Simulation summary

Compound  Case  Method  Remark  Ga 1s BE shift (initial state only) vs. mean Ga BE of the defect-free film [eV]  Ga 1s binding energy shift in the initial-state approximation, relative to the same atom without the defect [eV]
InGaZnO₄ (amorphous, low density, 5.24 g/cm³)  Ga atom (bonded to 4 O; 2.76 Å from the defect) at interstitial H (charge -1; as H on metal; nearest metals In at 1.8 Å, In at 1.9 Å, Zn at 2.6 Å, Ga at 2.8 Å and In at 3.4 Å)  r2SCAN  not checked against measurements; a learned potential made the glass; usually not the lowest form at this charge; includes a lasting rearrangement of the glass; without the cell's charged background, about 0.2 eV higher per unit of positive charge; with the core hole its sign may differ  -0.22  -0.18